Calculations on Sr3Zn4Ga2 (C2/m, monoclinic) with r2SCAN yield a states at the Fermi level of 0.47 per eV per atom.